cesium tetrafluoroarsenate(III) (C2, No. 5), (1 0 0) surface, 19.0 Å film; r2SCAN-L; calculated smallest direct gap 4.997 eV